YRh3C (Pm-3m), +3% uniaxial strain along [111], other dimensions held by PBE → min. optical phonon freq. at Γ (imag. as negative) 95.70 cm^-1
RbBiO3 (Pm-3m) by PET-OMAD-S (machine-learned potential) → mean atomic volume 15.4 Å³ per atom